* a-HfO₂ (6.7 OH/nm²), reaction AsH3 → AsH2* + H*, simulation cell cross-section 1.19 nm²: r2SCAN+rVV10 (remark: one patch of a glass that a learned potential made) length of the new As-O bond in the product 1.86 Å, length of the new H-Hf bond in the product 1.93 Å